First-principles data

Crystal; Symmetry; Case; Theory; Remark; Substitution energy [eV]
pyrochlore In2Ge2O7; -; substitutional Mg impurity at the In site, 1 out of 8; DFT-PBE; -; -0.9
CaCsH3; R-3m, rhombohedral; substitutional Y impurity at the Ca site, biaxially strained by -1% in the ordered crystal's own (111) plane, 1 out of 7; DFT-PBEsol; doubtful: it includes the strain energy of another functional's geometry; 0.3
MgSc2S4; I41/amd; Ti substituting for Sc, 1 in 8; DFT-r2SCAN; -; 1.8
Y2Se2HI; Pmm2, orthorhombic; substitutional Br impurity at the Se site (10-fold site), 1 out of 8; DFT (LDA); doubtful: it includes the strain energy of another functional's geometry; 0.3
ordered WSe0.5Te1.5; Pm, monoclinic; substitutional Bi impurity at the Te site (site 1 of 6), 1 out of 12; PBE+D3(BJ); -; 0.9
Al3PAsSb; P3m1, trigonal; substitutional Se impurity at the P site, 1 out of 4; DFT-PBEsol; -; 0.4
SnZnMgO4; Imma, orthorhombic; substitutional Bi impurity at the Sn site, 1 out of 4; PET-OMat-S (machine-learned potential); -; 2.7
ordered W0.5Mo0.5S2; Pmma, orthorhombic; substitutional Re impurity at the Mo site, 1 out of 4; DFT-PBE; doubtful: it includes the strain energy of another functional's geometry; 1.9